Simulation summary

Compound	Symmetry	Case	Functional	Remark	Surface energy γ [J m⁻²]
Ag5Al3(11-20) surface	R3m, no. 160	7.3 Å film	r2SCAN+D3(BJ)-ATM	doubtful: it includes the strain energy of another functional's geometry	1.23
Ti2TaNbC3(11-20) surface	R3m, no. 160	7.7 Å film	DFT (PBEsol)	-	3.48
hafnium diantimonide (HfSb2)	Pnnm, no. 58	(010) surface plane, 18.7 Å film	MACE-MPA-0 (machine-learned potential)	-	0.63
ordered Ga0.2Al0.8N(110) surface	I4/m, no. 87	4.6 Å film	HSE06 hybrid DFT	-	2.66